TaPbSe2 (P6_3/mmc); r²SCAN+SOC; D(E) averaged from about 0.2 eV below to about 0.2 eV above EF: 0.458 states/eV per atom
Y2WMoGe2C (Cm), +3% axial strain along [001] at fixed cross-section; r2SCAN (remark: doubtful: the average over energy may be far from the value at the Fermi level itself, and can even change the other way); D(E) averaged from about 0.2 eV below to about 0.2 eV above EF: 0.263 states/eV per atom
MnCo5P (P4/mmm); WC; D(E) averaged from about 0.2 eV below to about 0.2 eV above EF: 1.011 states/eV per atom; spin polarisation in the vicinity of the Fermi level: 27.31 %; largest on-site spin moment: 1.309 μ_B
CuGaTe2 (I4/mcm); vdW-DF-cx; D(E) averaged from about 0.2 eV below to about 0.2 eV above EF: 0.405 states/eV per atom
Ti5WRu4 (P4/mmm); PBEsol; D(E) averaged from about 0.2 eV below to about 0.2 eV above EF: 0.488 states/eV per atom; arithmetic mean of the Voigt and Reuss shear moduli: 107.0 GPa; VRH-averaged elastic modulus E: 277.6 GPa; C11: 403.5 GPa; C12: 150.3 GPa; C13: 134.3 GPa
RuPd8 (I4/mmm); PBEsol+SOC; D(E) averaged from about 0.2 eV below to about 0.2 eV above EF: 1.541 states/eV per atom; largest on-site spin moment: 1.636 μ_B; largest magnitude of the atomic orbital moment μL: 0.043 μ_B
BaMgPb (P4/nmm); WC; D(E) averaged from about 0.2 eV below to about 0.2 eV above EF: 0.225 states/eV per atom
Pd2AuAgSn4 (P-3m1), +1.5% uniaxial strain along [0001], other dimensions held; HSE06; D(E) averaged from about 0.2 eV below to about 0.2 eV above EF: 0.295 states/eV per atom
Ti8Ge (I4/mmm), with the lattice vectors of Ti8Sn; PBEsol; D(E) averaged from about 0.2 eV below to about 0.2 eV above EF: 1.322 states/eV per atom
Ta2Nb3Ag (Cmmm); optB88-vdW; D(E) averaged from about 0.2 eV below to about 0.2 eV above EF: 1.052 states/eV per atom
UCo2Ge2 (I4/mmm), biaxial ε∥ = +2.4%, (001) plane; OFR2 (remark: doubtful: the run may have ended in a false, metastable or unconverged electronic or spin state); D(E) averaged from about 0.2 eV below to about 0.2 eV above EF: 0.771 states/eV per atom; spin polarisation in the vicinity of the Fermi level: 20.61 %; largest on-site spin moment: 2.036 μ_B
CoCuAuAgSn4 (Cm); HSE06; D(E) averaged from about 0.2 eV below to about 0.2 eV above EF: 0.269 states/eV per atom; spin polarisation in the vicinity of the Fermi level: -4.52 %; largest on-site spin moment: 1.422 μ_B
LaCuIn (P63/mmc); PBEsol (remark: doubtful: it relaxed to a cell whose proportions differ from the given one's by over 8%); D(E) averaged from about 0.2 eV below to about 0.2 eV above EF: 0.870 states/eV per atom
GaCoF6 (R-3), uniaxially strained by +1.5% along [0001]; r2SCAN (remark: doubtful: the run may have ended in a false, metastable or unconverged electronic or spin state); D(E) averaged from about 0.2 eV below to about 0.2 eV above EF: 0.647 states/eV per atom
B2 IrAl, +1.5% axial strain along [001] at fixed cross-section; HSE06 (remark: doubtful: the average over energy may be far from the value at the Fermi level itself, and can even change the other way); D(E) averaged from about 0.2 eV below to about 0.2 eV above EF: 0.176 states/eV per atom
TaPdNi2 (P4/mmm); LDA; D(E) averaged from about 0.2 eV below to about 0.2 eV above EF: 1.260 states/eV per atom; Fermi-surface average of vF: 1.983 10⁵ m/s
Ag5Pd3Al (Imm2); LDA; D(E) averaged from about 0.2 eV below to about 0.2 eV above EF: 0.297 states/eV per atom
Rh4Cu2In2BC (I4/mmm), [110], [001] shear strain component = +2.25%; mBEEF; D(E) averaged from about 0.2 eV below to about 0.2 eV above EF: 0.298 states/eV per atom
Co5In2Ni (R3m), biaxial ε∥ = -2%, (10-10) plane; HSE06; D(E) averaged from about 0.2 eV below to about 0.2 eV above EF: 0.237 states/eV per atom; spin polarisation in the vicinity of the Fermi level: -12.96 %; largest on-site spin moment: 2.340 μ_B
Ag2CuAu3 (P3m1), with the lattice vectors of Ag2CuIn3; PBEsol; D(E) averaged from about 0.2 eV below to about 0.2 eV above EF: 0.308 states/eV per atom
NiPd3 (P4/nmm); PBEsol; D(E) averaged from about 0.2 eV below to about 0.2 eV above EF: 1.762 states/eV per atom; spin polarisation in the vicinity of the Fermi level: -35.05 %; largest on-site spin moment: 0.758 μ_B; mL (most magnetic element): 0.068 μ_B
Ta4Mo3 (I4mm); r2SCAN; D(E) averaged from about 0.2 eV below to about 0.2 eV above EF: 0.815 states/eV per atom; E − E(C2/m): 44.14 meV per atom
La2PtAs2 (P63/mmc), -3% biaxial strain in the (0001) plane; N12; D(E) averaged from about 0.2 eV below to about 0.2 eV above EF: 0.352 states/eV per atom; E(ε) − E(0): 25.14 meV per atom; mean in-plane stress σ∥ (positive = tensile): -4.937 GPa
Ba2Ga3Al4Ge (P-4m2), +1.5% biaxial strain in the (001) plane; HSE06; D(E) averaged from about 0.2 eV below to about 0.2 eV above EF: 0.186 states/eV per atom; E(ε) − E(0): 3.397 meV per atom; mean in-plane stress σ∥ (positive = tensile): 1.552 GPa
Hf5Os4Co (P4/mmm), biaxial ε∥ = +3%, (001) plane; PBEsol (remark: doubtful); D(E) averaged from about 0.2 eV below to about 0.2 eV above EF: 0.351 states/eV per atom; E(ε) − E(0): 40.29 meV per atom
RuPd3Ge2Si2 (P4mm), +0.75% biaxial strain in the (001) plane; PBEsol; D(E) averaged from about 0.2 eV below to about 0.2 eV above EF: 0.250 states/eV per atom; spin polarisation in the vicinity of the Fermi level: 21.66 %; largest on-site spin moment: 0.465 μ_B; E(ε) − E(0): 1.129 meV per atom; mean in-plane stress σ∥ (positive = tensile): 1.808 GPa
TaMoN (P4/nmm), +1% uniaxial strain along [001]; r2SCAN; D(E) averaged from about 0.2 eV below to about 0.2 eV above EF: 0.252 states/eV per atom; E(ε) − E(0): 1.486 meV per atom; stress along the uniaxial loading direction (positive for tension): 4.207 GPa
LaRuSi2 (Cmcm); LDA; D(E) averaged from about 0.2 eV below to about 0.2 eV above EF: 0.474 states/eV per atom
TaSn2S3Se3 (P3m1); vdW-DF3-opt1; D(E) averaged from about 0.2 eV below to about 0.2 eV above EF: 0.281 states/eV per atom
LaTiO3 (Imma); HSEsol; D(E) averaged from about 0.2 eV below to about 0.2 eV above EF: 0.338 states/eV per atom
beta-MoGe2 (I4/mmm), +1.6% axial strain along [110] at fixed cross-section; PBEsol; D(E) averaged from about 0.2 eV below to about 0.2 eV above EF: 0.231 states/eV per atom; Fermi-surface average of vF: 3.908 10⁵ m/s; E(ε) − E(0): 4.346 meV per atom; stress along the uniaxial loading direction (positive for tension): 5.937 GPa
CuPtNiGa (P4/nmm), with the lattice vectors of PtAuNiGa; PBEsol+SOC; D(E) averaged from about 0.2 eV below to about 0.2 eV above EF: 0.508 states/eV per atom